With r2SCAN ΔSCF on HSE06 geometries, we obtain for a Si atom (bonded to 3 O at 1.62 to 1.67 Å and 1 Si at 2.48 Å; 1.4 Å from the defect's centre; 4.4 Å into the amorphous SiO2 from the interface) at an O vacancy (charge 0; 5.4 Å into the amorphous SiO2 from the interface) in a stack of SiO2/4H-SiC(1-100) stack (remark: atoms' shifts narrowly missed their lab check; one small model of the interface; the frozen core made Si's shifts 12% too large in test molecules) a core-level Si 2p binding-energy shift (relative to the same atom without the defect) of -0.69 eV. Calculations on a Si atom (bonded to 4 O at 1.61 to 1.67 Å; 3.8 Å from the defect's centre; 0.8 Å into the amorphous SiO2 from the interface) at interstitial O (charge +2; 1.8 Å into the amorphous HfO2 from the interface) in a stack of amorphous HfO2 on amorphous SiO2 with r2SCAN ΔSCF on HSE06 geometries (remark: atoms' shifts narrowly missed their lab check; one small model of the interface; includes a wider rearrangement of the stack; atoms move off their sites; the frozen core made Si's shifts 12% too large in test molecules) yield a core-level Si 2p binding-energy shift (relative to the mean line inside the amorphous SiO2 without the defect) of 0.66 eV. Calculations on a Si atom (bonded to 1 O at 1.61 Å, 2 N at 1.67 to 1.81 Å and 1 Br at 2.19 Å; bonded to the added Br; 0.7 Å into the amorphous Si3N4 from the interface) at a Si dangling bond (backed by two N and one O) with added Br (charge 0; 0.2 Å into the amorphous SiO2 from the interface) in a stack of layer of SiO2 on top of Si3N4 with HSE06 ΔSCF (remark: atoms' shifts narrowly missed their lab check; one small model of the interface; the frozen core made Si's shifts 12% too large in test molecules) yield a core-level Si 2p binding-energy shift (relative to the mean line inside the amorphous Si3N4 without the defect) of 0.62 eV. Calculations on a Si atom (bonded to 1 F at 1.60 Å, 1 O at 1.62 Å and 2 Si at 2.33 to 2.34 Å; bonded to the added F; 0.5 Å into the Si from the Si/SiO2 interface at the channel's lower face) at a Si dangling bond (backed by two Si and one O) with added F (charge 0; 0.1 Å into the amorphous SiO2 from the Si/SiO2 interface at the channel's lower face) in a stack of HfO2/SiO2 on Si(001) with HSE06 ΔSCF (remark: atoms' shifts narrowly missed their lab check; one small model of the interface; the frozen core made Si's shifts 12% too large in test molecules) yield a core-level Si 2p binding-energy shift (relative to the mean line inside the Si without the defect) of 1.92 eV. With HSE06 ΔSCF, we obtain for a Si atom (bonded to 3 O at 1.58 to 1.69 Å and 1 Si at 2.39 Å; 1.4 Å from the defect's centre; 2.0 Å into the amorphous SiO2 from the interface) at an O vacancy (charge 0; 3.2 Å into the amorphous SiO2 from the interface) in a stack of amorphous SiO2 on amorphous InGaZnO4 (remark: atoms' shifts narrowly missed their lab check; one small model of the interface; the frozen core made Si's shifts 12% too large in test molecules) a core-level Si 2p binding-energy shift (relative to the same atom without the defect) of -0.58 eV. With r2SCAN ΔSCF on HSE06 geometries, we obtain for a Si atom (bonded to 2 Si at 2.33 to 2.36 Å and 2 Ge at 2.39 to 2.43 Å; 3.9 Å from the defect's centre; 4.9 Å into the Si0.5Ge0.5 from the interface) at a Si vacancy (charge -1; spin moment 1 μB; 7.7 Å into the Si0.5Ge0.5 from the interface) in a stack of pseudomorphic Si0.5Ge0.5 on Si(001) (remark: atoms' shifts narrowly missed their lab check; one small model of the interface; the mean of any spin-split line; the frozen core made Si's shifts 12% too large in test molecules) a core-level Si 2p binding-energy shift (relative to the same atom without the defect) of -0.38 eV. Calculations on a pair made of a titanium-for-silicon substitution and a carbon vacancy in 4H-silicon carbide (4H polytype, charge -2, on the C site with 4 Si at 1.88 to 1.90 Å and the Si site with 4 C at 1.88 to 1.89 Å, atom: Si with 3 C at 1.92 to 1.96 Å and 1 Ti at 2.64 Å, 1.8 Å from the defect) with r2SCAN ΔSCF (remark: such values missed their lab check; the frozen core may make Si's shifts 10 to 20% too large) yield a core-level Si 2p binding-energy shift (relative to the same site in the perfect crystal) of -1.67 eV, a core-level Si 2p binding-energy shift (relative to the mean over Si's sites in the perfect crystal) of -1.69 eV, an initial-state part of the Si 2p shift (relative to the same site in the perfect crystal) of -1.26 eV and a final-state (screening) part of the Si 2p shift (relative to the same site in the perfect crystal) of -0.41 eV. With HSE06 ΔSCF, we obtain for a Si atom (bonded to 4 O at 1.58 to 1.65 Å; 3.3 Å from the defect's centre; 0.7 Å into the amorphous SiO2 from the interface) at interstitial H (charge -1; 0.5 Å into the amorphous SiO2 from the interface) in a stack of amorphous Hf0.5Zr0.5O2 on amorphous SiO2 (remark: atoms' shifts narrowly missed their lab check; one small model of the interface; includes a wider rearrangement of the stack; the frozen core made Si's shifts 12% too large in test molecules) a core-level Si 2p binding-energy shift (relative to the mean line inside the amorphous SiO2 without the defect) of -0.71 eV. With r2SCAN ΔSCF, we obtain for Ge on Zr's site next to Si on Zr's site in monoclinic ZrO2 (space group P21/c) (charge -2, atom: Si with 4 O at 1.62 to 1.69 Å, part of the defect) (remark: such values missed their lab check; the frozen core may make Si's shifts 10 to 20% too large) a core-level Si 2p binding-energy shift (relative to Si on Zr's site at charge 0) of -0.76 eV, an initial-state part of the Si 2p shift (relative to Si on Zr's site at charge 0) of -0.74 eV and a final-state (screening) part of the Si 2p shift (relative to Si on Zr's site at charge 0) of -0.02 eV. With PBEsol ΔSCF on HSE06 geometries, we obtain for a Si atom (bonded to 4 C at 1.86 to 1.91 Å; 3.6 Å from the defect's centre; 3.3 Å into the 4H-SiC from the interface at the Si face (0001) of 4H-SiC) at interstitial H (charge -1; 5.2 Å into the 4H-SiC from the interface at the Si face (0001) of 4H-SiC) in a stack of Al2O3/4H-SiC(0001) stack (remark: atoms' shifts narrowly missed their lab check; one small model of the interface; the frozen core made Si's shifts 12% too large in test molecules) a core-level Si 2p binding-energy shift (relative to the mean line inside the 4H-SiC without the defect) of -0.35 eV, an initial-state part of the Si 2p shift (relative to the mean line inside the 4H-SiC without the defect) of -0.38 eV and a final-state (screening) part of the Si 2p shift (relative to the mean line inside the 4H-SiC without the defect) of 0.03 eV. Calculations on a Si atom (bonded to 2 O at 1.63 to 1.71 Å, 1 N at 1.76 Å and 1 Si at 2.56 Å; 1.4 Å from the defect's centre; 2.0 Å into the amorphous SiO2 from the electrode's outer plane) at an O vacancy (2.0 Å into the amorphous SiO2 from the electrode's outer plane) in a stack of TiN(001)/a-SiO2/TiN(001) (+1.7 O/nm²) with r2SCAN ΔSCF (remark: atoms' shifts narrowly missed their lab check; one small model of the interface; the frozen core made Si's shifts 12% too large in test molecules) yield a core-level Si 2p binding-energy shift (relative to the same atom without the defect) of -0.79 eV. With HSE06 ΔSCF, we obtain for a Si atom (bonded to 4 Si at 2.31 to 2.35 Å; 4.0 Å from the defect's centre; 4.2 Å into the Si from the interface) at a Si vacancy (charge -1; spin moment 1 μB; 0.9 Å into the Si from the interface) in a stack of SiO2 on Si(111) (remark: atoms' shifts narrowly missed their lab check; one small model of the interface; the mean of any spin-split line; the carrier is trapped on other atoms nearby; the frozen core made Si's shifts 12% too large in test molecules; not converged with the cell's size) a core-level Si 2p binding-energy shift (relative to the mean line inside the Si without the defect) of -0.57 eV.